Q: What does PBEsol on HSE06 geometries give for a substitutional boron atom neighboring a substitutional aluminum atom in Si (charge -1, spin 1/2, about C3v symmetry, nucleus: Si with 3 Si at 2.34 to 2.37 Å and 1 Al at 2.46 Å, 3.99 Å from the atom with the most spin, mean of 3 alike) (remark: probably depends on the cell's size)?
A: The net spin on the atom (in its Voronoi cell) is 0.013 electrons.